Q: What does r²SCAN with HSE06 band edges + a hydrogenic model with r²SCAN's band mass give for a fluorine-for-oxygen substitution (F(O)) in anatase (TiO2) (remark: the host's gap is unsure; this method missed its lab check)?
A: The transition level ε(+1/0) measured from the VBM is 3.63 eV and the transition level ε(+1/0) measured down from the CBM is 0.00 eV.

Task: estimate the a collision-limit estimate on r²SCAN-D4//PBE0-D3(BJ) result for the gas-phase reaction AlCl3(NMe3) → AlCl3 + NMe3 (remark: not checked against measurements).
Answer: upper limit of log10 k∞ (k∞ in s⁻¹) at 200 °C -0.9, upper limit of log10 k∞ (k∞ in s⁻¹) at 300 °C 2.6 and upper limit of log10 k∞ (k∞ in s⁻¹) at 400 °C 4.9

Q: What does r²SCAN+rVV10 give for one N2 molecule in glassy AlN (most favorable site in one cell, center to nearest glass atom 2.27 Å before insertion, shortest contact after insertion 2.11 Å for N–Al, no thermal motion) (remark: a learned potential made the glass; for the intact gas, which may also react with the glass; the gas is partly an ion, which semilocal DFT favours)?
A: The sum of the net Bader charges of the molecule's atoms is -0.52 e, the bond length of the molecule is 1.132 Å, the maximum atomic displacement of the glass is 0.22 Å and the strain energy of the glass network is 0.44 eV.

Q: What does r²SCAN+rVV10 give for the reaction [C4H12NSi]* + Mo(PhEt)2 → [C4H12NSi]Mo(PhEt)* + PhEt (Mo(PhEt)2 = bis(ethylbenzene)molybdenum) at a full inhibitor layer of bis(dimethylamino)dimethylsilane (bound by SiMe2(NMe2)2 + H* → SiC4H12N* + C2H7N; 1.8 per nm²), less one molecule per cell, on a-Al2O3 with a surface OH coverage of 7.2 per nm² (surface cell area 1.11 nm²) (remark: not checked against measurements; from a constrained structure, not a true saddle; one patch of a glass that a learned potential made; the slab has a lower form)?
A: The energy of the transition state with respect to the separated reactants is 1.78 eV.

Q: What does RPBE ΔSCF on r²SCAN+rVV10 geometries give for a surface Ti atom (bonded to 8 Si, and to N of the adsorbate; level with the adsorbate-free surface's top heavy atom) beside intact adsorbed N2H4 on clean C54-TiSi2(001) slab (surface coverage 0.64 nm⁻²) (remark: its lab check passed, but had no case like this; the thin slab distorts; the surface is metastable, as it has a lower form; its calibration, in a metal, may not carry over)?
A: The EB(Ti 2p3/2) (EF = 0, calibrated to one experimental line) is 453.98 eV.

Q: What does B2GP-PLYP-D3(BJ)//ωB97X-D3(BJ) give for electron-attachment-induced NH3 loss from gas-phase SnH2(NH3) giving SnH2⁻ (remark: not checked against measurements)?
A: The thermochemical threshold at 0 K is -0.31 eV.

Task: estimate the r²SCAN ΔSCF result for a chlorine-for-sulfur substitution (Cl(S)) in 2H-WS2 (2H polytype, at the measured lattice, charge +1, atom: W with 5 S at 2.39 to 2.40 Å and 1 Cl at 2.47 Å, 2.5 Å from the defect) (remark: such values missed their lab check, which had only other elements).
Answer: W 4f core-level shift relative to the perfect crystal 0.67 eV, initial-state contribution to the W 4f core-level shift relative to the perfect crystal 0.71 eV and core-hole screening component of the tungsten 4f XPS chemical shift vs. the defect-free crystal -0.04 eV

Q: What does r²SCAN + harmonic transition-state theory give for a Si dangling bond (backed by two Ge and one Si) near the interface of HfO2/SiO2 on Si0.75Ge0.25(001) strained to Si (0.6 Å into the Si0.75Ge0.25 from interface 4, the lower (001) face of Si0.75Ge0.25 against SiO2, total charge 0, reaction: Si• + NH3 → Si-NH2 + H) (remark: one path at one site in one model; the bonds that change differ from those named; the released atom ends up bonded, not free; only H's modes are counted; no tunnelling; not checked against measurements)?
A: The kH/kD for the forward reaction at 125 °C is 7.1, the kH/kD for the forward reaction at 400 °C is 3.1, the KIE (kH/kD) of the reverse reaction at 125 °C is 1.9 and the KIE (kH/kD) of the reverse reaction at 400 °C is 1.6.

Task: estimate the ωB97M(2)//PBE0-D3(BJ) result for the gas-phase reaction AgEt → Ag + Et.
Answer: reaction enthalpy for bond cleavage at 298 K 162.5 kJ mol⁻¹

Q: What does DFT-LDA give for perovskite BaTiO3 with 2 Nb for Ti and 1 Ba vacancy in 8 formula units (lowest arrangement found, stress-free, space group Cm, pseudocubic axes a ≤ b ≤ c) (remark: not checked against measurements; the cell is polar, so this may be a frozen ferroelectric's response; includes local shifts around the defects)?
A: The ionic contribution to the polarization based on formal charges is 13.7 μC/cm².

Q: What does ωB97M-V without VV10//ωB97X-D3(BJ) give for gaseous SiCl3(OMe) (name: trichloro(methoxy)silane)?
A: The total dipole moment is 1.89 D.

Task: estimate the PBE0-D3(BJ) on r²SCAN+rVV10 geometries result for the reaction Hf-O + HCl → Hf-Cl + H-O of one molecule with one Hf-O bond in glassy HfO2 (search over bonds of this kind, lowest result) (remark: the same calculation in r2SCAN+rVV10 missed its lab check on reaction energies; a learned potential made the glass; the search is unsure in glasses with a metal; the attacked bond doesn't fully break).
Answer: reaction energy ΔE referenced to the isolated molecule and the bare glass, negative if favorable -0.74 eV

Task: estimate the r²SCAN+rVV10 result for an inhibitor layer of acetone (bound by acetone → C3H5O* + ½ H2) on bare Mo(110) slab (surface cell area 1.54 nm²) (remark: this method missed its lab check on layers' densities and losses).
Answer: reaction energy per added molecule from 0 to 0.7 per nm² -2.11 eV, reaction energy per added molecule from 0.7 to 1.3 per nm² -2.09 eV, reaction energy per added molecule from 1.3 to 2 per nm² -2.11 eV, reaction energy per added molecule from 2 to 2.6 per nm² -2.11 eV, reaction energy per added molecule from 2.6 to 3.3 per nm² -1.77 eV and reaction energy per added molecule from 3.3 to 3.9 per nm² -1.65 eV

Q: What does r2SCAN meta-GGA give for tetragonal P42/nmc ZrO2 with Nd substituting 6.25% of the cation sites and charge-compensating vacancies on 1.56% of the O sites (zero external stress, random alloy modelled by one Zr30Nd2O63 SQS) (remark: not checked against measurements)?
A: The short lattice constant of the pseudocubic cell is 5.124 Å, the intermediate pseudo-cubic cell parameter is 5.133 Å and the longest edge of the pseudocubic cell is 5.227 Å.

Task: estimate the optB88-vdW//rev-vdW-DF2 result for the fragmentation of the cyclic adsorbate C(CH3)(SiCl2)CHCHCHCH into methyl-Cp and SiCl2 adspecies on the silicon-terminated (011) facet of PtSi in the b < a < c setting (remark: the same calculation in rev-vdW-DF2 missed its lab check; a much lower path may exist).
Answer: activation energy from the adsorbed reactant 1.44 eV

Q: What does harmonic transition-state theory on rev-vdW-DF2 give for the reaction of adsorbed Mo(NH2)Br with adsorbed H to produce adsorbed Mo(NH2) and HBr on the Mo/N-terminated (001) surface of β-Mo2N (remark: this method missed its lab check on barriers; the saddle is only one stage's, and another may be higher; DFT didn't follow the whole path)?
A: The log10 of the reverse reaction rate per site in s⁻¹ at unit coverages and 300 °C is 13.1.

Task: estimate the PBEsol + Kubo-Greenwood result for randomly located titanium vacancy defects (V_Ti) in tetragonal TiAl (P4/mmm) (12% of Ti sites, equivalent to 5.9 per 100 total lattice sites, no thermal vibrations, isotropic average) (remark: not checked against measurements; a cell changed shape, which a film might not allow).
Answer: residual resistivity ρ0 86.4 μΩ·cm and concentration-normalised residual resistivity of the defects 15 μΩ cm per % of sites

Task: estimate the PBEsol on HSE06 geometries result for nitrogen in an interstitial position (N(i)) in monoclinic ZrO2 (P2_1/c) (charge +2, spin 1/2, about C1 symmetry, nucleus: Zr with 7 O at 2.04 to 2.46 Å, 3.3 Å from the atom with the most spin) (remark: the isotropic part is numerically unsure by about 3 MHz; the isotropic part lacks core polarization).
Answer: a_iso(⁹¹Zr) -8.95 MHz

Task: estimate the PBEsol on rescaled r²SCAN geometries (VASP) result for substitutional In on the Si site at the (111) extrinsic stacking fault in cubic Si (Fd-3m) (net charge -1 e) (remark: not checked against measurements).
Answer: E_seg at the site nearest the fault plane, negative for binding -0.028 eV and segregation energy at the lowest-energy site near the fault (negative = bound) -0.065 eV

Task: estimate the transition-state theory on PBEsol result for a single Ru adatom on one layer of pseudomorphic Ni on Cu(100) (remark: not checked against measurements; the adatom is metastable, as it's lower once it enters or rearranges the surface; the added element's arrangement is assumed).
Answer: rate constant k_hop(25 °C) per path, easiest direction 2.1e-09 s⁻¹, rate constant k_hop(100 °C) per path, easiest direction 3.9e-05 s⁻¹, rate constant k_hop(250 °C) per path, easiest direction 2.9 s⁻¹ and rate constant k_hop(400 °C) per path, easiest direction 1400 s⁻¹

Task: estimate the HSE06 on r²SCAN geometries result for a Zn atom (bonded to 4 O; 3.40 Å from the defect) at an O vacancy (charge 0; the missing O was bonded to 1 In, 1 Ga and 1 Zn; nearest metals Ga at 1.6 Å, Zn at 1.8 Å, In at 2.0 Å, Zn at 3.4 Å and Ga at 3.5 Å) in amorphous In-Ga-Zn oxide (In:Ga:Zn = 1:2:1) (remark: such values missed their lab check; a learned potential made the glass).
Answer: ⁶⁷Zn quadrupole coupling constant (C_Q) 16.6 MHz

Task: estimate the rev-vdW-DF2 on r²SCAN+rVV10 geometries result for one Hf atom on free-standing graphene with a four-atom vacancy (one C plus its three nearest neighbours removed) whose 6 rim atoms each carry one H (remark: the same calculation in r2SCAN+rVV10 missed its lab check).
Answer: saddle-point energy for permeation relative to the free atom -3.17 eV and saddle-point energy for permeation through the sheet, relative to an adatom on the pristine sheet -1.55 eV

Task: estimate the r2SCAN meta-GGA result for an O atom (bonded to 1 In and 3 Zn; 3.10 Å from the defect) at an O vacancy (charge 0; the missing O was bonded to 1 Ga and 3 Zn; nearest metals Zn at 1.7 Å, Zn at 1.8 Å, Ga at 1.8 Å, Zn at 2.6 Å and In at 3.4 Å) in non-crystalline InGaZnO4 (remark: such values missed their lab check; a learned potential made the glass).
Answer: C_Q (e²qQ/h) of ¹⁷O -1.84 MHz and ηQ 0.41

Q: What does r²SCAN+rVV10 give for cluster of 4 Pt atoms on freestanding single-layer MoS2 with one S vacancy per 16 top-layer S sites (most stable configuration found, no reaction with the surface) (remark: this method missed its lab check)?
A: The E/atom above the bulk metal is 1.45 eV and the cohesive energy per atom of the adsorbed cluster, including its bonding to the surface, vs. free atoms (positive = bound) is 4.66 eV.

Q: What does r2SCAN meta-GGA give for an O atom (bonded to 3 In; to 2 In and 2 Zn without the defect; 3.49 Å from the defect) at interstitial H (charge -1; as a hydroxyl; nearest metals Zn at 2.3 Å, Zn at 2.3 Å, Zn at 2.5 Å, In at 2.6 Å and Ga at 2.7 Å) in amorphous multicomponent oxide with In, Ga and Zn cations in a mole ratio of 5:1:6 (remark: such values missed their lab check; a learned potential made the glass; it may ionize in a larger cell; metals trap two of the electrons, and in HSE06 such forms are almost never as stable as charge +1; includes a lasting rearrangement of the glass)?
A: The C_Q (e²qQ/h) of ¹⁷O is 3.96 MHz and the ηQ is 0.62.

Q: What does scalar-relativistic MP2 give for an isolated pair of neutral Cr and Co atoms (lowest electronic state found, relative to the separate atoms) (remark: not checked against measurements; far from CCSD(T), as second order isn't enough)?
A: The pair potential V(r) at r = 1.1 Å is 27.14 eV, the pair potential V(r) at r = 1.2 Å is 12.34 eV, the pair potential V(r) at r = 1.3 Å is 3.590 eV and the pair potential V(r) at r = 1.4 Å is 0.366 eV.

Q: What does ωB97M-V//ωB97X-D3(BJ) give for the gas-phase ion-pair formation e⁻ + BCl3(thf) → BCl2(thf)⁺ + Cl⁻ + e⁻ (thf: tetrahydrofuran) (remark: not checked against measurements)?
A: The thermochemical threshold at 0 K is 6.25 eV.

Q: What does r²SCAN + a Boltzmann size-effect model give for MnP-type PdSi ((010) single crystal, transport along [100], fully diffuse surface scattering (p = 0)) (remark: not checked against measurements; its bulk resistivity comes from a calculation that missed its lab check)?
A: The line resistivity at 295 K (5 nm CD, aspect ratio 1) is 24.6 μΩ·cm, the line resistivity at 295 K (10 nm CD, aspect ratio 1) is 18.6 μΩ·cm and the line resistivity at 295 K (20 nm CD, aspect ratio 1) is 15.4 μΩ·cm.

Task: estimate the ωB97M-V//ωB97X-D3(BJ) result for the gas-phase dissociation HSO2⁻ → SO2⁻ + H (remark: not checked against measurements).
Answer: reaction energy for dissociation at 0 K 2.13 eV

Task: estimate the r²SCAN molecular dynamics result for one impact of a neutral 15 eV He atom on bare (100) face of W (incident at 90° to the surface plane, undeflected path 1.36 and 1.23 Å from W atoms at the top and 1.5 Å below it, respectively, target temperature 0 K, depth increasing inward from the highest host atom) (remark: one trajectory, not a mean).
Answer: projectile depth at 16.3 fs 0.57 Å, projectile depth at 17.7 fs 0.75 Å, projectile depth at 27.6 fs 0.53 Å, projectile depth at 36.8 fs -0.95 Å, projectile depth at 42.1 fs -2.01 Å and projectile depth at 49.8 fs -3.61 Å

Task: estimate the ωB97M-V//ωB97X-D3(BJ) result for the gas-phase reaction Hf(CH3)2Cp2 + HOSiH2OSiH2OH → Hf(OSiH2OSiH2OH)(CH3)2Cp + CpH (second reactant: a molecular model of a pair of neighbouring silanols; surface modeled: silica) (remark: not checked against measurements; a proton relay through the neighboring OH wasn't searched, and can be far lower; another of the model's groups binds in the highest saddle, which may lie too low; part of the path wasn't followed, so the barrier may be higher).
Answer: activation enthalpy at 298 K relative to the separated reactants on the singlet surface 44.4 kJ mol⁻¹

Q: What does r²SCAN+rVV10 give for a free-standing (001) film of 6 cation layers cut from polar orthorhombic (Pca21) HfO2 (polar axis c, 1×2 cell, with 2 × (OH⁻ added on the positive face and H⁺ added on the negative face), doped with 1 Ca for Hf and 1 O vacancy per 52 Å² cell, dopants in the outermost cation layer at the polarization's positive face) (remark: not checked against measurements)?
A: The solution energy (taking up rock-salt CaO and giving off monoclinic HfO2) is -0.543 eV per Ca.